DFT results

Gd$_5$Y$_{11}$O$_{24}$ (space group P1) | r2SCAN and HSE06 | highest polar longitudinal frequency: 619 cm-1
Mg$_3$CdS$_4$ (space group P$\bar{4}$3m) | DFT-r2SCAN | electronic permittivity: 4.13 | ionic permittivity: 2.72 | refractive index: 2.03 | birefringence: 0.000 | reflectance below the gap: 0.116 | electronic polarisability: 22.7 Å³ per formula unit
RbPdAlF$_6$ (space group Pnma) | DFT-r2SCAN | rms displacement along one axis at 0 K (Rb): 0.061 Å | rms displacement along one axis at 0 K (Pd): 0.038 Å | rms displacement along one axis at 0 K (Al): 0.045 Å | rms displacement along one axis at 0 K (F): 0.067 Å
FeRh$_2$Se$_4$ (space group C2/m), at a temperature of 600 K | DFT-r2SCAN | lattice thermal conductivity: 1.5 W/(m K) | isotopically pure lattice thermal conductivity: 1.5 W/(m K) | lattice thermal conductivity in 100 nm grains: 1.3 W/(m K) | lattice thermal diffusivity: 0.70 mm²/s | isochoric heat capacity: 2.14 MJ/(m³ K) | heat capacity weighted anharmonic linewidth percent of frequency: 5.2
CuVO$_3$F (space group P$\bar{1}$), at a temperature of 300 K | DFT-r2SCAN | frequency below which heat is carried (50%): 81 cm-1 | frequency below which heat is carried (90%): 333 cm-1
2H-BaNiO3 (space group P63/mmc) | r2SCAN+U with spin–orbit coupling | undoped Seebeck coefficient (900 K): 39 μV/K
MgZn$_2$N$_2$ (space group P$\bar{3}$m1), at a temperature of 300 K | DFT-r2SCAN | lattice thermal conductivity within one 100 nm grain (a): 3.0 W/(m K) | lattice thermal conductivity within one 100 nm grain (b): 3.0 W/(m K) | lattice thermal conductivity within one 100 nm grain (c): 3.2 W/(m K)
Cu(C4H4N2)(SCN) (space group P21) | DFT-HSE06 | electronic permittivity: 3.43 | refractive index: 1.85 | birefringence: 0.397 | reflectance below the gap: 0.089 | electronic polarisability: 16.7 Å³ per formula unit
La$_3$ONSe$_2$ (space group C2/m) | DFT-r2SCAN | energy above hull: 6 meV/atom | cohesive energy: 6.08 eV/atom | density: 5.91 g/cm³
SrAl$_2$O$_4$ (space group P6$_3$) | DFT-r2SCAN (remark: signs depend on the cell's orientation) | electrons' part of the Pockels coefficient (r41): 0.00 pm/V | electrons' part of the Pockels coefficient (r33): 0.07 pm/V | electrons' part of the Pockels coefficient (r13): -0.01 pm/V | electrons' part of the Pockels coefficient (r51): -0.01 pm/V
Al$_7$Te$_{10}$ (space group R32) | r2SCAN+rVV10 | nearest neighbours (Al–Te): 2.56 Å | nearest neighbours (Al–Al): 2.58 Å
MgNiCo$_3$O$_8$ (space group R$\bar{3}$m), at a temperature of 300 K | r2SCAN+U | lattice thermal conductivity (a): 26 W/(m K) | lattice thermal conductivity (b): 26 W/(m K) | lattice thermal conductivity (c): 10 W/(m K)
TmCrTeO6 (space group P-31c) | r2SCAN+U | mean on site force constant (Tm): 193 N/m | mean on site force constant (Cr): 406 N/m | mean on site force constant (Te): 756 N/m | mean on site force constant (O): 242 N/m
ordered BaTe$_{0.2}$S$_{0.8}$ (space group C2/m), at a temperature of 300 K | r2SCAN+rVV10 | lattice thermal conductivity (a): 2.8 W/(m K) | lattice thermal conductivity (b): 3.3 W/(m K) | lattice thermal conductivity (c): 3.0 W/(m K)
MgGa$_2$GeN$_4$ (space group I$\bar{4}$2m), p-type transport | r2SCAN with spin–orbit coupling | Seebeck coefficient at 600 K (doping 1e+18 per cm³): 756 μV/K | Seebeck coefficient at 600 K (doping 1e+19 per cm³): 558 μV/K | Seebeck coefficient at 600 K (doping 1e+20 per cm³): 362 μV/K | Seebeck coefficient at 600 K (doping 1e+21 per cm³): 180 μV/K
RhSn (space group P2$_1$3) | HSE06 with spin–orbit coupling | undoped Seebeck coefficient (300 K): 33 μV/K | undoped Seebeck coefficient (600 K): 44 μV/K | undoped Seebeck coefficient (900 K): 40 μV/K